Calculated properties

When Ti2LaKO6 (space group I-42m) is calculated with MS2, the average electron effective mass is 1.15 m_e.
When ScAlO3 (space group R32) is calculated with DFT-PBE (remark: doubtful), the average electron effective mass is 1.88 m_e.
When GaAl5P2As4 (space group Cm) is calculated with DFT-r2SCAN (remark: doubtful), the average electron effective mass is 0.32 m_e.
We ran LAK on TiSiC2 (space group R3m) and found that its average electron effective mass is 0.71 m_e.
When AlGaInSb2As (space group C2) is calculated with DFT-PBEsol (remark: doubtful: the gap is so narrow that the bands may be inverted), the average electron effective mass is 0.02 m_e.
When SiAs2O7 (space group P2_1/c) is calculated with DFT-PBE, the average electron effective mass is 0.45 m_e.
When InGa4Al3Sb8 (space group Pm) is calculated with r2SCAN+D3(BJ), the average electron effective mass is 0.07 m_e.
When Mg6As2PBr3 (space group R32) is calculated with DFT-PBEsol, the average electron effective mass is 0.20 m_e.
We ran GLLB-SC on Cd2HgS2Se (space group P3m1) and found that its average electron effective mass is 0.08 m_e.
We ran LAK on IrSbS (space group Pmn2_1) and found that its average electron effective mass is 0.53 m_e.
When a sheet of Sb2Se3 (space group Pnma) (2 layers) is calculated with PBE+D3(BJ) (remark: doubtful), the average electron effective mass is 0.19 m_e.
We ran revPBE+D3(BJ) on ordered AlP0.4As0.6 (space group Cm) (remark: doubtful) and found that its average electron effective mass is 0.33 m_e.
We ran r2SCAN+D3(BJ) on a sheet of 4H-PbI2 (space group P63mc) (1 layer) and found that its average electron effective mass is 0.28 m_e.
We ran DFT-PBEsol on ZrSi2O6 (space group C222) and found that its average electron effective mass is 0.62 m_e.
We ran DFT (LDA) on InAlSc2Y2N6 (space group P2/m) and found that its average electron effective mass is 0.34 m_e.
We ran DFT-PBE on Zn2SnSiN4 (space group Pc) and found that its average electron effective mass is 0.19 m_e.